Calculated properties

* Cs2I6Rb3Tl (space group #12): r²SCAN+rVV10 V_zz(Cs) 0.90 ×10²¹ V/m², electric field gradient asymmetry η at the cesium nucleus 0.94, magnitude of e²qQ/h at the Cs site 0.075 MHz, highest nuclear quadrupole resonance frequency of cesium 0.014 MHz, V_zz(Tl) 1.48 ×10²¹ V/m², electric field gradient asymmetry η at the thallium nucleus 0.76